DFT results

compound; space group; system; theory; remark; result
F on N's site near the interface of Al2O3 on GaN(0001); -; 4.7 Å into the GaN from interface 1, the Ga face, (0001), of GaN against Al2O3; TASK; "one site in one model; a metastable level in HSE06; the same calculation in HSE06 missed its lab check"; "(+2/+1) charge transition level above the VBM of GaN 2.58 eV; (+1/0) charge transition level above the VBM of GaN 2.11 eV"
near-interface C dangling bond with three Si back-bonds at SiO2 on both polar faces of 4H-SiC, in model 4; -; 0.9 Å into the 4H-SiC from its (000-1) carbon-face interface with SiO2 (interface 2); HISS; "one site in one model; one charge is only metastable; the same calculation in HSE06 failed its lab check"; (+1/0) charge transition level above the VBM of 4H-SiC -0.17 eV
α-cristobalite SiO2(101) surface with 2.4 OSi(CH3)3 and 2.4 OH groups per nm²; -; "C atom (in a molecule with no bond to the surface; bonded to H, C and N; 0.2 Å above the adsorbate-free surface's top heavy atom) of intact adsorbed imidazole, adsorbed at a surface density of 0.61 × 10¹⁴ per cm²"; HSE06 ΔSCF on r2SCAN+rVV10 geometries; "its lab check passed, but had no case like this; one of several forms of this termination"; C 1s BE (vs. E_vac of the adsorbate-free surface, one-point calibration to experiment) 290.44 eV
amorphous Si2N2O with 1.7 NH2, 3.4 OH and 3.4 NH per nm²; -; etch step (*NH)2(*O)Si(OH) + HF(g) + HF(g) → (*NH)2SiF(OH) + *OH + HF(g) (HF breaking the Si-O back bond, with a second HF as the proton's relay), at the Si that starts bonded to O at 1.62, O at 1.66, N at 1.70 and N at 1.73 Å, whose 1.66 Å bond breaks, 1.18 nm² cell; r2SCAN+rVV10; "one patch of a glass that a learned potential made; one site of one small amorphous model; the surface is metastable, as it has a lower form"; "change in zero-point energy from the adsorbed reactant to the transition state 0.04 eV; ZPE correction to the transition-state energy relative to the separated reactants 0.14 eV; zero-point energy correction to the co-adsorption energy of the two reactant molecules 0.10 eV"
amorphous Ga-Zn oxide (Ga:Zn = 5:1); -; "Ga atom (bonded to 4 O; 2.59 Å from the defect) at an O vacancy (charge +2; the missing O was bonded to 3 Ga; nearest metals Ga at 1.8 Å, Ga at 2.4 Å, Ga at 2.6 Å, Ga at 2.9 Å and Ga at 3.3 Å)"; HSE06 on r2SCAN geometries; "such values missed their lab check; a learned potential made the glass; includes a lasting rearrangement of the glass"; ⁷¹Ga QCC (C_Q) 35.1 MHz
surface reaction RuCl4(ads) + Si(ads) → RuCl3(ads) + SiCl(ads) on Ru(0001) bearing 11.8 preadsorbed Si per nm²; -; supercell area of 1.02 nm²; r2SCAN+rVV10//rev-vdW-DF2; "the same calculation in rev-vdW-DF2 missed its lab check on clean surfaces' barriers; the layer has a lower arrangement that the search missed; the barrier may be too high, as the path starts above the reactants' lowest state; the surface itself rearranges; a lower path, on which other bonds change too, may exist; only an estimate, as no saddle converged"; transition-state destabilisation relative to the clean surface, both energies referenced to the gas (positive = less stable) 1.73 eV
indium gallium zinc oxide (InGaZnO4); P2/m; (V_Ga–Al_Ga) defect complex, cation-ordered structure, total magnetic moment 1 μB for q = -2 and 0 μB for q = -3, metastable configuration at q = -3; HISS; this method missed its lab check; "(2-/3-) CTL above the VBM 2.28 eV; (2-/3-) CTL below the CBM 1.76 eV"
β-Si3N4(0001) with 6.0 NH2 and 6.0 NH per nm²; -; reaction N-H* + Mg(EtCp)2 → N-Mg(EtCp)* + EtCpH (first ligand exchange), 1.50 nm² cell; RPBE//r2SCAN+rVV10; r2SCAN+rVV10 missed its lab check on barriers; "ΔE‡ relative to the adsorbed reactants 1.48 eV; TS energy relative to isolated reactants 2.17 eV; Ea,rev (from adsorbed products) 0.75 eV"
surface-bound CH3NH2 on silicon-terminated Mo5Si3(110); -; -; rev-vdW-DF2; this method missed its lab check on binding energies; "Gibbs adsorption energy within the harmonic approximation at 200 °C and 10 Pa 0.18 eV; Gibbs adsorption energy within the harmonic approximation at 300 °C and 10 Pa 0.42 eV; Gibbs adsorption energy within the harmonic approximation at 400 °C and 10 Pa 0.67 eV"
As vacancy with added NH near the interface of Al2O3 on As-terminated In0.5Ga0.5As(001); -; 1.1 Å deep in In0.5Ga0.5As, interface 1, top As-terminated In0.5Ga0.5As(001)/Al2O3 interface; TASK; "one site in one model; a metastable level in HSE06; includes a wider rearrangement of the stack; the same calculation in HSE06 missed its lab check"; (0/-1) charge transition level above the VBM of In0.5Ga0.5As 0.48 eV
unpassivated Al(111) surface; -; reaction MoO2Cl2 → MoOCl2* + O* (dissociative adsorption), 1.10 nm² supercell; rev-vdW-DF2//r2SCAN+rVV10; "r2SCAN+rVV10 missed its lab check on barriers; a barrierless path may exist; a higher saddle may lie on the way; a lower path may exist; other bonds change too; the saddle covers only a later part of the step; the saddle covers only part of the step"; reverse barrier height Eb,rev 1.13 eV
gallium arsenide (GaAs); F-43m; Ni on Ga's site at the As core of the 90° Shockley partial, Burgers vector 1/6⟨112⟩, line along ⟨110⟩, glide plane (111), core structure: glide set, with the double-period reconstruction, one defect per 16.0 Å of line; r²SCAN; "not checked against measurements; includes the potential of a charged line, which depends on the cell"; (-1/-2) transition level above the bulk valence band maximum for the defect at the dislocation core 0.44 eV
α-Al2O3(0001) hydroxylated to 15.3 bridging OH/nm²; -; reaction O-H* + In(acac)3 → O-In(acac)2* + Hacac (first ligand exchange), cell area 1.37 nm²; r2SCAN+rVV10; "this method missed its lab check on barriers; a higher saddle may lie on the way"; overall barrier height including desorption, max(Ej − Ei) over all states i and later states j 1.45 eV
decomposition of surface-bound HCOOH to surface-bound CHOH and O on Ir(111) with 2.9 coadsorbed CH2CHCH2 per nm²; -; supercell area of 1.03 nm²; RPBE//rev-vdW-DF2; -; "reverse activation barrier from the separately adsorbed products 0.65 eV; transition-state destabilisation relative to the clean surface, both energies referenced to the gas (positive = less stable) 0.54 eV"
the reaction Si3H8* → SiH3SiH2SiH2* + H* on Si-terminated IrSi(011) (axes b < a < c) precovered with 5.1 F per nm²; -; 1.57 nm² cell; harmonic transition-state theory on rev-vdW-DF2; "this method missed its lab check on clean surfaces' barriers; any barrier to entering the layer is left out"; common logarithm of the reaction probability per surface collision from the gas phase at 300 °C, layer blocking not included 0.0
clean hexagonal La2O3(0001) after uptake of 5.8 HCl/nm²; -; 1.20 nm² supercell; r2SCAN+rVV10; a rebuilt layer, which a real surface needn't reach; "mean Bader charge of added Cl bonded to 3 La -0.75 e; mean Cl-La bond length for added chlorine bonded to 3 La 2.975 Å"